| formula | space group | case | theory | remark | result |
|---|---|---|---|---|---|
| B2 RuSi | - | substitutional Pt on the Ru site (Pt$_{\mathrm{Ru}}$), 1-in-16 replacement | BEEF-vdW | doubtful | DOS within ~0.4 eV of E$_F$ 0.373 states/eV per atom |
| Y$_8$Sb$_3$PTe$_4$ | No. 166 | substitutional Bi on the Sb site (Bi$_{\mathrm{Sb}}$), 1-in-6 replacement | DFT (r2SCAN) | - | DOS within ~0.4 eV of E$_F$ 0.391 states/eV per atom |
| Ni$_2$CuAl$_4$ | No. 160 | neutral Ni vacancy (V$_{\mathrm{Ni}}$) (next to 6 Al and 6 Ni), 28-atom simulation cell | DFT-PBEsol | - | DOS within ~0.4 eV of E$_F$ 0.489 states/eV per atom |
| Rh7Pt | Fm-3m | Ag substituting for Pt, 1 in 4 | HSEsol | - | DOS within ~0.4 eV of E$_F$ 0.899 states/eV per atom |
| fcc Ir | Fm-3m | neutral Ir interstitial, 27-atom cell | DFT-PBEsol | - | DOS within ~0.4 eV of E$_F$ 0.926 states/eV per atom |
| Y$_2$GaSi$_2$ | No. 127 | - | r²SCAN+SOC | - | DOS within ~0.4 eV of E$_F$ 0.338 states/eV per atom |
| Ca$_2$RuIr$_3$Si$_4$ | No. 115 | neutral Ru interstitial (Ru$_{\mathrm{i}}$), 40-atom simulation cell | DFT (r2SCAN) | - | DOS within ~0.4 eV of E$_F$ 0.385 states/eV per atom |
| Sc$_3$AgZn$_8$ | No. 156 | - | r²SCAN-L | - | DOS within ~0.4 eV of E$_F$ 0.577 states/eV per atom |
| Sr$_4$SbTe$_3$ | No. 221 | substitutional Bi on the Sb site (Bi$_{\mathrm{Sb}}$), 1-in-4 replacement | DFT-PBEsol | - | DOS within ~0.4 eV of E$_F$ 0.491 states/eV per atom |
| V$_7$Ru | No. 229 | - | r²SCAN+SOC | - | DOS within ~0.4 eV of E$_F$ 1.266 states/eV per atom |
| Co$_3$Ni$_8$ | No. 12 | - | GAM | - | DOS within ~0.4 eV of E$_F$ 1.294 states/eV per atom; spin polarisation of the electronic states near the Fermi level -78.03 %; largest local spin magnetic moment μ$_{spin}$ 1.911 μ_B |
| HgGeSe | No. 156 | - | PBEsol+D3(BJ) | - | DOS within ~0.4 eV of E$_F$ 0.246 states/eV per atom |